Computed values

crystal & symmetry & case & functional & remark & isotropic part of the ²⁵Mg hyperfine tensor [MHz] & anisotropic ²⁵Mg hyperfine coupling constant b (A∥ = a + 2b) [MHz] \\
\hline
MgO & Fm-3m & Ag on Mg's site, charge +1, spin 1, about Oh symmetry, nucleus: Mg with 6 O at 2.06 to 2.11 Å, 4.25 Å from the atom with the most spin, mean of 6 alike & PBEsol on HSE06 geometries & the isotropic part lacks core polarization & -1.12 & -0.27 \\